First-principles data

Q: What does r2SCAN with HSE06 band edges give for the interface between Pb and GaP(001) (remark: this method failed a lab check: a barrier's change between two contacts on one III–V crystal; this method failed a lab check: a barrier's change between two nitrides or other such compounds on Si or Ge)?
A: The n-type barrier height is 1.61 eV and the p-type barrier height is 0.63 eV.